Simulation summary

Calculations on NiGeO₃ (R32) (R32-type order, 88% pairs of dissimilar atoms) with PBEsol (remark: not the ground state) yield a shear modulus (Hill average) of 103.5 GPa, a Young's modulus (Hill average) of 268.4 GPa, a highest zone-centre vibration of the computed cell of 664.5 cm⁻¹, a largest spin moment on one atom of 1.557 μB, an energy relative to the R-3 order with 25% unlike pairs of 39.22 meV/atom and a Poisson's ratio (Hill average) of 0.296.
With PBEsol, we obtain for Cu₂SnIn (P-3m1) (P-3m1-type order, 50% pairs of dissimilar atoms) a volume of 18.2 Å³/atom.